Calculated properties

Crystal & Space group & System & Theory & Longitudinal modulus M passed to AMSET [GPa] \\
\hline
B3 BeTe & - & - & strained cells' stresses (r²SCAN+rVV10) & 118 \\
GaNaTe2 & I4/mcm & - & strained cells' stresses (r²SCAN+rVV10) & 41 \\
SnCdAg2Te4 & I-4 & temperature: 900, bands: hse06, carriers: electrons, doping: 19 & strained cells' stresses (r²SCAN) & 59 \\
AlGaCu2Se4 & I-4 & - & strained cells' stresses (r²SCAN) & 113 \\
Sn3SrSe4 & Pm & - & strained cells' stresses (r²SCAN+rVV10) & 59 \\
AuZnCsSe2 & Cmme & temperature: 900, carriers: electrons, doping: 19 & r²SCAN & 37 \\
alpha-WSnO4 & - & - & strained cells' stresses (r²SCAN) & 140 \\
SrGeSe2 & Pmc21 & - & strained cells' stresses (r²SCAN+rVV10) & 80 \\
B1 KH & - & - & strained cells' stresses (r²SCAN) & 29 \\
AlBi3S6 & Cmc21 & - & strained cells' stresses (r²SCAN+rVV10) & 88 \\
ilmenite-type LiAsO3 & R-3 & temperature: 300, carriers: electrons, doping: 19 & strained cells' stresses (r²SCAN+rVV10) & 189 \\
ScB3O6 & C2 & - & strained cells' stresses (r²SCAN+rVV10) & 108 \\
La3CuGeSe7 & P63 & - & strained cells' stresses (r²SCAN+rVV10) & 99 \\
Mg2ZnS3 & Cmc21 & temperature: 600, bands: hse06, carriers: electrons, doping: 19 & strained cells' stresses (r²SCAN+rVV10) & 98 \\
AlGaCu2Te2S2 & C2 & - & strained cells' stresses (r²SCAN) & 108 \\
BiScS3 & R3c & - & strained cells' stresses (r²SCAN+rVV10) & 104 \\
GaZn2AgO4 & I-42m & - & strained cells' stresses (r²SCAN) & 172 \\
Cs2RbAg3P2 & R-3m & - & strained cells' stresses (r²SCAN+rVV10) & 35 \\
K3AsSe3 & P213 & - & strained cells' stresses (r²SCAN+rVV10) & 29 \\
InSbSe & Pnma & temperature: 600, bands: hse06, carriers: holes, doping: 19 & strained cells' stresses (r²SCAN+rVV10) & 42 \\
half-Heusler FeTaSb & - & - & strained cells' stresses (r²SCAN) & 322 \\
SnBeCu2Te4 & I-4 & - & strained cells' stresses (r²SCAN+rVV10) & 93 \\
chalcopyrite InAgTe2 & - & - & strained cells' stresses (r²SCAN+rVV10) & 63 \\
Sn2Be2As3P & C2 & - & strained cells' stresses (r²SCAN+rVV10) & 138 \\
SnGe2O6 & P42/mnm & temperature: 900, bands: hse06, carriers: holes, doping: 19 & strained cells' stresses (r²SCAN) & 401 \\
Zn3MgTe4 & I-42m & temperature: 300, bands: hse06, carriers: electrons, doping: 18 & strained cells' stresses (r²SCAN) & 75 \\
Cu2SiS3 & Cmc21 & - & strained cells' stresses (r²SCAN) & 142 \\
BeAg2SiTe4 & I-4 & - & strained cells' stresses (r²SCAN+rVV10) & 79 \\
InZn2AgTe4 & I-4 & temperature: 600, bands: hse06, carriers: electrons, doping: 19 & strained cells' stresses (r²SCAN+rVV10) & 74 \\
In2Ag2SeS3 & C2 & - & strained cells' stresses (r²SCAN+rVV10) & 76 \\
AlGaN2 & P3m1 & - & strained cells' stresses (r²SCAN) & 368 \\
InBr2 & Pnna & - & strained cells' stresses (r²SCAN+rVV10) & 23 \\